Simulation summary

PBEsol on HSE06 geometries predicts that a La–N defect pair (La_Hf–N_O) in monoclinic HfO2 (charge -1, spin 1/2, on the O site with 4 Hf at a mean 2.20 Å, about C1 symmetry, nucleus: Hf with 6 O at 2.05 to 2.24 Å and 1 N at 2.24 Å, 2.24 Å from the atom with the most spin) (remark: this charge is never the stable one) has an atomic spin population (Voronoi partitioning) of -0.003 electrons.